Computed values

Calculations on cubic Ag-Sn compound AgSn₂ [Fm3̄m] (biaxially strained by -0.8% in the (111) plane) with HSE06 yield an energy difference ΔE with respect to the unstrained lattice of 0.246 meV atom⁻¹ and an average in-plane stress (tensile positive) of -0.148 GPa.
Calculations on monoclinic SnGe₅S₂Te₄ [Cm] (uniaxial strain ε = +2% along [100]) with PBEsol yield an energy difference ΔE with respect to the unstrained lattice of 1.990 meV atom⁻¹ and a uniaxial stress (tension positive) of 1.203 GPa.
With PBEsol, we obtain for Al2PSb [P3m1] (+3% uniaxial strain along [11-20], other dimensions held) an energy difference ΔE with respect to the unstrained lattice of 7.414 meV atom⁻¹ and a uniaxial stress (tension positive) of 3.163 GPa.
With rMS-RPBEl, we obtain for HfSi5C6 [R3] (-3% biaxial strain in the (0001) plane) an energy difference ΔE with respect to the unstrained lattice of 32.25 meV atom⁻¹ and an average in-plane stress (tensile positive) of -15.56 GPa.
Calculations on orthorhombic Ba₂MgInZn₂Ga₄ [C222] (biaxially strained by -1% in the (001) plane) with CHGNet 0.3.0 (machine-learned potential) yield an energy difference ΔE with respect to the unstrained lattice of 0.475 meV atom⁻¹ and an average in-plane stress (tensile positive) of -0.299 GPa.
With SOGGA, we obtain for monoclinic K₂SnHfSe₄ (potassium tin hafnium selenide) [P2/m] (under +2.25% shear between [100] and [010]) an energy difference ΔE with respect to the unstrained lattice of 1.347 meV atom⁻¹ and a τ_shear of 0.709 GPa.
With PBEsol, we obtain for monoclinic OsRuFe₂P₈ (osmium ruthenium iron phosphide) [C2/m] (uniaxial strain ε = +1% along [001]) an energy difference ΔE with respect to the unstrained lattice of 1.929 meV atom⁻¹ and a uniaxial stress (tension positive) of 4.586 GPa.
Calculations on rhombohedral cadmium carbodiimide [R3̄m] (biaxially strained by +1.5% in the (112̄0) plane) with r2SCAN yield an energy difference ΔE with respect to the unstrained lattice of 3.413 meV atom⁻¹ and an average in-plane stress (tensile positive) of 2.865 GPa.
With r2SCAN+SOC, we obtain for monoclinic BaSrMo₂O₈ (barium strontium molybdenum oxide) [Pm] (biaxially strained by -0.8% in the (100) plane) an energy difference ΔE with respect to the unstrained lattice of 0.312 meV atom⁻¹ and an average in-plane stress (tensile positive) of -0.384 GPa.
With r2SCAN, we obtain for cubic mercury(II) telluride [F4̄3m] (uniaxial strain ε = +3% along [111]) an energy difference ΔE with respect to the unstrained lattice of 5.086 meV atom⁻¹ and a uniaxial stress (tension positive) of 1.578 GPa.
Calculations on hexagonal KInO₂ (potassium indium oxide) [P6₃/mmc] (biaxially strained by +2% in the (112̄0) plane) with N12 yield an energy difference ΔE with respect to the unstrained lattice of 6.039 meV atom⁻¹ and an average in-plane stress (tensile positive) of 3.450 GPa.
With MACE-MPA-0 (machine-learned potential), we obtain for trigonal Ta₂WSiC₄ [P3m1] (biaxially strained by +1.6% in the (0001) plane) an energy difference ΔE with respect to the unstrained lattice of 4.610 meV atom⁻¹ and an average in-plane stress (tensile positive) of 3.656 GPa.
With r2SCAN, we obtain for cubic ordered In₀.₂₅Al₀.₇₅As [P4̄3m] (uniaxial strain ε = -1.6% along [001]) an energy difference ΔE with respect to the unstrained lattice of 1.383 meV atom⁻¹ and a uniaxial stress (tension positive) of -1.118 GPa.
With BEEF-vdW, we obtain for rhombohedral KNaPb₂Br₆ (potassium sodium lead bromide) [R3] (uniaxial strain ε = +0.8% along [11̄00]) an energy difference ΔE with respect to the unstrained lattice of 0.085 meV atom⁻¹ and a uniaxial stress (tension positive) of 0.112 GPa.
Calculations on cubic K₂NaIrH₆ (potassium sodium iridium hydride) [Fm3̄m] (+1.6% biaxial strain in (110), no Poisson relaxation) with PBEsol yield an energy difference ΔE with respect to the unstrained lattice of 1.533 meV atom⁻¹ and an average in-plane stress (tensile positive) of 1.156 GPa.
Calculations on orthorhombic Ir-Zn-Zr-Al compound Ir₆Zn₃ZrAl₂ [Immm] (biaxially strained by +1.5% in the (100) plane) with PET-OMat-S (machine-learned potential) yield an energy difference ΔE with respect to the unstrained lattice of 7.148 meV atom⁻¹ and an average in-plane stress (tensile positive) of 5.060 GPa.